compound  system  theory  remark  solute segregation energy, referenced to a substitutional site in bulk NiSi (negative values favour segregation) [eV]
MnP-type NiSi with Sn substituted on Ni sites at the (110) twin boundary  substitutional at a Ni site 2.9 Å from the GB plane, one solute per 0.68 nm²  r²SCAN  not checked against measurements  -0.18